Q: What does harmonic transition-state theory on optB88-vdW//rev-vdW-DF2 give for the reaction SiH3CH3* → SiH2CH3* + H* on Si-terminated Mo3Si(110) precovered with 11.1 C per nm² (1.35 nm² cell) (remark: the same calculation in rev-vdW-DF2 missed its lab check on clean surfaces' barriers; the surface itself rearranges; the layer rearranges into a lower form than its reference; an adsorbed state may be short-lived; it may split as it lands; the layer has a lower arrangement that the search missed; counts from the reactant's rearranged layer; may include a further rebuilding of the surface)?
A: The log10 of the forward rate constant in s⁻¹ (200 °C) is 6.2, the log10 of the forward rate constant in s⁻¹ (300 °C) is 7.1 and the log10 of the forward rate constant in s⁻¹ (400 °C) is 7.8.

Q: What does HSE06 give for a pair made of a magnesium dopant on a boron site and the hydrogen interstitial in zinc-blende BN (charge +1, spin 1/2, about Cs symmetry, nucleus: B with 4 N at 1.52 to 1.57 Å, 1.52 Å from the atom with the most spin) (remark: probably depends on the cell's size)?
A: The quadrupole coupling eQVzz/h of ¹¹B is 0.32 MHz, the field-gradient asymmetry η is 0.68, the net spin on the atom (in its Voronoi cell) is -0.005 electrons, the net s spin on the atom (in its PAW sphere) is -0.003 electrons and the net p spin on the atom (in its PAW sphere) is -0.006 electrons.

Q: What does r2SCAN+rVV10 give for polar orthorhombic (Pca21) ZrO2 with Sr on 6.25% of the cation sites and W on 6.25% of the cation sites (stress-free, one quasi-random Zr28Sr2W2O64 cell)?
A: The density is 6.218 g/cm³ and the effective polar phonon frequency is 282 cm-1.

Q: What does RPBE//rev-vdW-DF2 give for CH3Cl_ads → CH3_ads + Cl_ads on aluminum-terminated NiAl(100)?
A: The activation barrier from the adsorbed reactant is 0.23 eV and the energy of the transition state relative to the gas-phase reactant is 0.22 eV.

Q: What does HSE06-D3(BJ)//r2SCAN+rVV10 give for the reaction O-H* + O-As(NMe2)2* → (O)2As(NMe2)* + HNMe2 (later ligand exchange; following O-H* + As(NMe2)3 → O-As(NMe2)2* + HNMe2; the grafted As is bonded to one O of the surface) on a-SiO2 (4.1 OH/nm²) (1.45 nm² supercell) (remark: not checked against measurements; one patch of a glass that a learned potential made)?
A: The reaction energy (to the separated products) is 0.57 eV, the reaction energy (to the adsorbed products, before desorption) is 0.33 eV and the desorption energy of the gaseous product is 0.25 eV.

Q: What does PBEsol give for perovskite SrZrO3 with 2 K for Sr and 1 O vacancy per 8 formula units (Pm-symmetry configuration, lowest in energy of those found, stress σ = 0, pseudocubic directions with c ≥ b ≥ a) (remark: not checked against measurements; the cell is polar, so this may be a frozen ferroelectric's response; includes local shifts around the defects)?
A: The ionic polarization from formal charges is 3.4 μC/cm².

Q: What does HSE06 on r2SCAN+rVV10 geometries give for an NbOI2-type monolayer of NbOI2 (at -2% strain along the halogen-bridged axis with the other axis held, relaxed from a polar start) (remark: not checked against measurements)?
A: The in-plane 2D polarization is 113 pC/m and the effective charge of a metal atom over its polar displacement is 9.4 e.

Task: estimate the r2SCAN molecular dynamics result for the recoil ejection of W from the surface of initially clean W(110) with 7.1 Cl atoms added per nm² (kick along the outward normal to the W atom, which has 10 W-W and 2 W-Cl bonds to the surface and lies 1.93 Å below the highest atom, 0.85 nm² cell at 0 K, one trajectory after a recoil of 13.18 eV, the departing fragment being the kicked atoms with any ligands that hung on them, less any that have broken away).
Answer: magnetic moment within the departing fragment's atomic spheres (at 157.51 fs) 4.26 μB, magnetic moment within the departing fragment's atomic spheres (at 202.17 fs) 4.05 μB, magnetic moment within the departing fragment's atomic spheres (at 260.22 fs) 3.76 μB and magnetic moment within the departing fragment's atomic spheres (at 367.31 fs) 3.96 μB

Task: estimate the one-shot HSE06 on r2SCAN+rVV10 orbitals and geometries result for a free-standing (111) film of 6 cation layers cut from monoclinic (P21/c) HfO2 (bare, doped with 1 Ti for Hf per 49 Å² cell, dopants in the outermost cation layer) (remark: the same calculation in r2SCAN+rVV10 missed its lab check).
Answer: segregation energy from the film's middle (negative if favorable) -0.383 eV per Ti

Task: estimate the HSE06-D3(BJ)//r2SCAN+rVV10 result for the etch step H2O2(g) → H2O (near the surface, with no covalent bond to it) + O (on the site's own Si and its neighbour Si), with the surface's Si-Si parted (the first reaction of H2O2 near the Si-Si back bond of (*Si)(*SiH)SiF2; once the site has reacted with 1 HF) on hydrogen-terminated silicon (110) with one Si-H bond per top-layer atom (1.25 nm² surface cell) (remark: r2SCAN+rVV10 missed its lab check on barriers; another bond may react more easily).
Answer: activation barrier (from the adsorbed state) 0.63 eV, transition-state energy (relative to the separated reactants) 0.35 eV and reverse barrier 5.82 eV

Task: estimate the r²SCAN result for an O atom (bonded to 1 Ga and 2 Zn; 3.53 Å from the defect) at an O vacancy (charge 0; the missing O was bonded to 1 In and 2 Ga; nearest metals In at 1.3 Å, Ga at 1.8 Å, Ga at 2.4 Å, In at 3.3 Å and Zn at 3.5 Å) in amorphous In-Ga-Zn oxide (In:Ga:Zn = 2:3:1) (remark: not checked against measurements; a learned potential made the glass; with the core hole its sign may differ).
Answer: initial-state O 1s binding-energy shift (relative to its element's mean in the defect-free film) -0.16 eV and initial-state O 1s binding-energy shift (relative to the same atom without the defect) -0.04 eV

Task: estimate the DD-RSH-CAM result for the gold interstitial in Zn7MgSe8 (space group F-43m) (alloy with an ordered atomic arrangement) (remark: a lower state may be missing; spin-orbit coupling matters here, and is left out; less sure for a partly filled d or f shell; a charge may not be stable; this method missed its lab check).
Answer: transition level above valence band (+1/0) 2.82 eV, transition level below conduction band (+1/0) 0.38 eV, transition level above valence band (0/-1) 3.02 eV and transition level below conduction band (0/-1) 0.18 eV

Q: What does LAK on r2SCAN geometries give for a Ga atom (with a share of the trapped electrons; neighbours O at 1.87, 1.92 and 2.12 Å; nearest metal Ga at 2.59 Å; 4.32 Å from the defect) at interstitial H (charge -1; as a hydroxyl; nearest metals Zn at 2.2 Å, Zn at 2.4 Å, Ga at 2.5 Å, Ga at 3.0 Å and Ga at 3.0 Å) in amorphous Ga-Zn oxide (Ga:Zn = 1:1) (remark: such values missed their lab check; a learned potential made the glass; metals trap two of the electrons; includes a lasting rearrangement of the glass)?
A: The quadrupole coupling C_Q of ⁷¹Ga is -34.8 MHz and the field-gradient asymmetry η is 0.86.

Q: What does rev-vdW-DF2 give for adsorbed Al(CH3)2 on an Al3Sc(111) surface terminated by aluminum and scandium and already carrying 2.5 acetylacetonate ligands per square nanometer (2.03 nm² cell, acac: acetylacetonate)?
A: The longest Al-C bond length within the adsorbate is 1.99 Å and the C-H bond length within the adsorbate is 1.10 Å.

Task: estimate the RPBE on rescaled rev-vdW-DF2 geometries result for atomic F on the Rh(110) surface (1.6 F atoms/nm², most stable site) (remark: the same calculation in rev-vdW-DF2 missed its lab check on pure metals).
Answer: adsorption energy (F taken from gaseous HF minus ½ H2, negative if exothermic) 0.00 eV

Q: What does r2SCAN with a full core hole give for an O atom (neighbours Ga at 1.83 Å (which has 5 O), Zn at 1.84 Å (4 O), Zn at 1.97 Å (4 O)) in amorphous Ga-Zn-O with Ga:Zn = 2:1 (quenched configuration 8, free of defects, after an energy-lowering rearrangement, broadening width 1 eV, measured ZnO peak used as the energy calibration standard) (remark: such values missed their lab check; a learned potential made the glass)?
A: The onset of the O K-edge absorption (where the cross-section reaches 0.25 Mb) is 532.12 eV, the centroid of the O K-edge absorption (over 528 to 548 eV) is 538.93 eV, the peak energy of the O K-edge absorption (1st of 3 peaks) is 534.6 eV, the peak energy of the O K-edge absorption (2nd of 3 peaks) is 536.1 eV and the peak energy of the O K-edge absorption (3rd of 3 peaks) is 544.8 eV.